Calculated properties

LaRu3B2 (P6/mmm), (0001) surface, ending in half a plane of Ru over LaB2 | r2SCAN | outward shift δz of outer Ru atoms with respect to mid-slab: -0.31 Å
ZnAl2Te4 (I-4), (110) surface, ending in half a plane of AlTe2 over Te | r2SCAN+rVV10 | outward shift δz of outer Al atoms with respect to mid-slab: -0.54 Å
ZrPdSi (Pnma), (100) surface plane, top layer Zr, then Pd | r2SCAN | outward shift δz of outer Zr atoms with respect to mid-slab: -0.24 Å
LaAu (Pnma), (100) surface, ending in Au over La | r2SCAN | outward shift δz of outer Au atoms with respect to mid-slab: -0.30 Å
orthorhombic TmFeO3, (001) surface plane, top layer O, then 2 O and Tm | r2SCAN+U | outward shift δz of outer O atoms with respect to mid-slab: -1.23 Å
AgOF (P-1), (010) surface plane, top layer F, then Ag | r2SCAN | outward shift δz of outer F atoms with respect to mid-slab: -0.19 Å
Zn3P2S8 (P-4n2), (111) surface plane, top layer 4 S, then 3 Zn | r2SCAN | outward shift δz of outer S atoms with respect to mid-slab: 0.07 Å
NaSr3TaO6 (R-3c), (01-12) surface, ending in half a plane of NaSr over O | r2SCAN | outward shift δz of outer Na atoms with respect to mid-slab: 0.04 Å | outward shift δz of outer Sr atoms with respect to mid-slab: -0.32 Å
Sr2SnGe (P2_1/m), (001) surface plane, top layer Sr, then Ge | r2SCAN | outward shift δz of outer Sr atoms with respect to mid-slab: -0.13 Å
Ba2MgTeO6 (Fm-3m), (111) surface plane, top layer half a layer of Mg, then BaO3 | r2SCAN | outward shift δz of outer Mg atoms with respect to mid-slab: -0.58 Å
V2Ru (I4/mmm), (101) surface plane, top layer V, then Ru | r2SCAN | outward shift δz of outer V atoms with respect to mid-slab: -0.18 Å
Ba6O5F (C2/m), (131) surface plane, top layer Ba6O5F, then Ba6O5F | r2SCAN | outward shift δz of outer O atoms with respect to mid-slab: -0.23 Å | outward shift δz of outer F atoms with respect to mid-slab: -0.16 Å
HoBi2O4Cl (P4/mmm), (102) surface plane, top layer O, then O and Bi | r2SCAN | outward shift δz of outer O atoms with respect to mid-slab: -0.24 Å
Sr-hardystonite (Sr2ZnSi2O7), (101) surface plane, top layer O (out of SiO3), then Sr, SiO2 (out of SiO3) and ZnO | r2SCAN | outward shift δz of outer O atoms with respect to mid-slab: -0.06 Å
Ba2Bi2O5 (P21/c), (011) surface, ending in Bi over O | r2SCAN | outward shift δz of outer Bi atoms with respect to mid-slab: -0.05 Å
FeSnF6 (P-1), (101) surface plane, top layer F, then 2 F | r2SCAN+U | outward shift δz of outer F atoms with respect to mid-slab: 0.03 Å
Ba2As (I4/mmm), (001) surface plane, top layer Ba, then As | r2SCAN+rVV10 | outward shift δz of outer Ba atoms with respect to mid-slab: 0.00 Å
CdBeS2 (Pmc21), (010) surface, ending in Cd over S | r2SCAN | outward shift δz of outer Cd atoms with respect to mid-slab: -0.49 Å
TmPtSi (Pnma), (001) surface, ending in PtSi over Tm | r2SCAN | outward shift δz of outer Si atoms with respect to mid-slab: -0.03 Å | outward shift δz of outer Pt atoms with respect to mid-slab: -0.30 Å
Ruddlesden–Popper Sr3Ti2O7 (I4/mmm), (001) surface, ending in O over Sr | r2SCAN | outward shift δz of outer O atoms with respect to mid-slab: -0.01 Å
D019 Mn3Ga, (10-10) surface plane, top layer MnGa, then 2 Mn | r2SCAN | outward shift δz of outer Mn atoms with respect to mid-slab: -0.03 Å | outward shift δz of outer Ga atoms with respect to mid-slab: -0.07 Å
Fe2Co3Ni2 (C2/m), (100) surface plane, top layer Fe, then Co | r2SCAN | outward shift δz of outer Fe atoms with respect to mid-slab: -0.16 Å
CaO, (210) surface plane, top layer half a layer of CaO, then CaO | r2SCAN | outward shift δz of outer Ca atoms with respect to mid-slab: -0.04 Å | outward shift δz of outer O atoms with respect to mid-slab: -0.07 Å
TiW (Fd-3m), (111) surface plane, top layer Ti, then W | r2SCAN | outward shift δz of outer Ti atoms with respect to mid-slab: -0.11 Å
NbSe5 (Cmcm), (010) surface plane, top layer 2 Se, then Se | r2SCAN+rVV10 | outward shift δz of outer Se atoms with respect to mid-slab: 0.00 Å
SrSiN2 (P21/c), (100) surface, ending in Sr over 2 N | r2SCAN | outward shift δz of outer Sr atoms with respect to mid-slab: -0.17 Å
La2YRhAl3Si2 (Amm2), (010) surface, ending in La over Si | r2SCAN | outward shift δz of outer La atoms with respect to mid-slab: -0.10 Å
La2Au4GeSi3 (P-4m2), (112) surface plane, top layer AuSi, then La2Au2GeSi | r2SCAN | outward shift δz of outer Au atoms with respect to mid-slab: -0.34 Å | outward shift δz of outer Si atoms with respect to mid-slab: -0.09 Å
BaCaCoN2 (C2/m), (001) surface plane, top layer Ba, then N | r2SCAN (remark: The ionisation energy lies outside the usual range, so it may be wrong) | outward shift δz of outer Ba atoms with respect to mid-slab: -0.03 Å
Ho2O2S (P-3m1), (0001) surface plane, top layer O, then Ho | r2SCAN | outward shift δz of outer O atoms with respect to mid-slab: 0.01 Å
EuAsO4 (I41/amd), (110) surface, ending in 2 O over EuAs | r2SCAN | outward shift δz of outer O atoms with respect to mid-slab: 0.06 Å
TmNi2B2C (I4/mmm), (112) surface plane, top layer B, then TmNi2C | r2SCAN | outward shift δz of outer B atoms with respect to mid-slab: -0.18 Å